Calculated properties

- α-quartz germanium dioxide (P3_121), Al_Ge–Vac_O complex, most stable configuration of each charge state: HSE06 hybrid DFT (remark: the pair may not be bound; the supercell may bias an open shell's anisotropy; not checked against measurements) (0/-1) charge transition level above the VBM at -1.5% hydrostatic volume change 3.601 eV, (0/-1) charge transition level above the VBM at +1.5% hydrostatic volume change 3.632 eV, (0/-1) charge transition level above the VBM at -2% biaxial strain in the (001) plane 3.589 eV, (0/-1) charge transition level above the VBM at +2% biaxial strain in the (001) plane 3.631 eV, thermodynamic transition level (0/-1) relative to the valence band maximum, uniaxial stress along [100] giving -1% strain, energetically preferred orientation 3.635 eV, thermodynamic transition level (0/-1) relative to the valence band maximum, uniaxial stress along [100] giving +1% strain, energetically preferred orientation 3.636 eV
- rutile tin dioxide (P4_2/mnm), Fe_Sn defect, most stable configuration of each charge state: HSE06 hybrid DFT (remark: the supercell may bias an open shell's anisotropy; not checked against measurements) (0/-1) charge transition level above the VBM at -1.5% hydrostatic volume change 1.042 eV, (0/-1) charge transition level above the VBM at +1.5% hydrostatic volume change 0.921 eV, (0/-1) charge transition level above the VBM at +2% biaxial strain in the (001) plane 1.012 eV, thermodynamic transition level ε(0/-1) relative to the valence band maximum, uniaxial stress along [100] giving -1% strain 0.980 eV, thermodynamic transition level ε(0/-1) relative to the valence band maximum, uniaxial stress along [100] giving +1% strain 0.983 eV